DFT results

HfTiSi2O8 in Cmmm, orthorhombic, superlattice period 1 + 1 | SevenNet-0 (machine-learned potential) | atomic volume 9.8 Å3/atom
PdBrCl in P2/c, monoclinic, superlattice period 2 + 2 | rev-vdW-DF2 (remark: doubtful) | harmonic mean of the directional hole effective masses 2.051 m₀
Zr2S3Te in C2 | GLLB-SC | harmonic mean of the directional hole effective masses 1.488 m₀
HfZrTi2Si2Ge2 in Pm, monoclinic, superlattice period 2 + 2 | r2SCAN | Hf–neighbour distance averaged over the 6 closest atoms 2.738 angstrom | Zr–neighbour distance averaged over the 6 closest atoms 2.755 angstrom